Crystal; Space group; System; Theory; Magnetic moment [μB/atom]
CrPdAs; Pnma; (010) surface, 7.5 Å film; DFT (PBEsol); 1.02